* deposition of solid W from WCl5 vapor and 5/6 equiv of gaseous (CH3)3CNH2 with 5/6 CH3CCH, 5/6 HCN and 5 HCl as gas-phase byproducts: optB88-vdW//rev-vdW-DF2 (remark: this method missed its lab check, putting depositions too far uphill) ΔE_elec of reaction 5.46 eV, ΔrG at 200 °C, pi = 1 bar for every gas 1.55 eV, ΔrG at 300 °C, pi = 1 bar for every gas 0.87 eV, ΔrG at 400 °C, pi = 1 bar for every gas 0.19 eV
* reaction CoCp2(g) → Co(s) + 5/3 C6H6(g): r2SCAN+rVV10//rev-vdW-DF2 (remark: this method missed its lab check, putting depositions too far uphill) ΔE_elec of reaction -1.68 eV, ΔrG at 200 °C, pi = 1 bar for every gas -1.95 eV, ΔrG at 300 °C, pi = 1 bar for every gas -2.01 eV, ΔrG at 400 °C, pi = 1 bar for every gas -2.07 eV
* reaction 1/3 [CuCl]3(g) + 1/2 H2O(g) → Cu(s) + 1/4 O2(g) + HCl(g): r2SCAN+rVV10//rev-vdW-DF2 (remark: this method missed its lab check, putting depositions too far uphill) ΔE_elec of reaction 0.90 eV, ΔrG at 200 °C, pi = 1 bar for every gas 0.62 eV, ΔrG at 300 °C, pi = 1 bar for every gas 0.58 eV, ΔrG at 400 °C, pi = 1 bar for every gas 0.54 eV